Computed values

Formula  Space group  Functional  Average volume per atom [A^3/atom]
ordered Sn0.5Ge0.5  P3m1  LAK  31.0